{"compound": "bare β-Si3N4(0001)", "system": "surface Si atom (bonded to 3 N, and to N of the adsorbate; 0.3 Å below the adsorbate-free surface's top heavy atom) beside intact adsorbed N2O, coverage 0.67 per nm²", "method": "r²SCAN+rVV10", "remark": "the surface is metastable, as it has a lower form", "min. Si-N bond distance [Å]": 1.61, "Si-N bond length (max) [Å]": 1.81, "length of the Si-N bond to the adsorbed species [Å]": 2.16}